Computed values

compound, space group, system, theory, remark, result
AuSiTh, P-6m2, (10-11)-oriented surface, r2SCAN, -, surface energy 1.25 J/m2
Be2MgN2, P-3m1, -, r2SCAN+rVV10, -, formation energy -1.26 eV/atom
CoPrSi2, Cmcm, -, r2SCAN, -, volume 17.4 Å³/atom
Cu3Mn2Si, P6_3/mmc, -, r2SCAN, -, formation energy -0.19 eV/atom
cation-first AlInAs2/GaInAs2 interface with GaInAs2 under +0% strain, -, -, PBEsol, -, size of the barrier's strain 0.128 %
K2Zn2BeO4, P-1, "ion: Zn, by: vacancy, directions: 1", "r2SCAN (on a learned potential's structures, which DFT didn't relax again where its forces were small, with any size correction from that potential's own relaxations)", -, migration barrier for Zn by vacancies 1.15 eV
N2NdPaSe, P2/m, -, HSE06, 4f levels left out, calculated least direct gap 2.24 eV
Rb2CdO2, Pbcn, interstitial O, r2SCAN, -, binding energy of one added O atom 0.34 eV; volume that one added O atom takes up 12.1 Å³; change of the cell's net moment with one O atom added 0.00 μB